Calculated properties

Compound; System; Method; Remark; avg. bond length (stretching bonds) [Å]
α-cristobalite SiO2(101) with 4.9 single silanols per nm²; band of the O-H stretch of hydrogen-bonded OH bonded to Hf and Si (one mode per cell) at the reacting site after the step O-HfCl3* + H2 → O-HfHCl2* + HCl (earlier: HfCl4 binds at O-H and loses Cl as HCl), 1.6 nm² cell; rev-vdW-DF2; the product may have lower forms; 0.989
a-InGaZnO4 surface at a coverage of 6.9 OH/nm²; band of the O-H stretch of OH bonded to Al and Zn (one mode per cell) at the reacting site after the step O-AlCl2* + H2O → O-AlCl(OH)* + HCl (earlier: AlCl3 monomer binds at O-H and loses Cl as HCl), cell covering 1.2 square nanometres; PBEsol; "one small patch, and a learned potential made the glass; the product may have lower forms"; 0.971
β-Si3N4(10-10) with NH2 and NH coverages of 4.5 and 4.5 nm⁻²; "band of the Si-N stretch of NH2 bonded to Si (mixed with the motion of the slab's own bonds; one mode per cell) at the reacting site after the step N-H* + SiMe3(NMe2) → N-SiMe3* + HNMe2, cell covering 1.3 square nanometres"; PBEsol; the product may have lower forms; 1.734
clean Si(111)-2 × 2 bearing adatoms; band of the antisymmetric As-H stretch of AsH2 bonded to Si (one mode per cell) at the reacting site after the step AsH3(g) → AsH2* + H* (at an adatom and the nearest rest atom (bare Si and bare Si)), cell covering 1.5 square nanometres; rev-vdW-DF2; the product may have lower forms; 1.536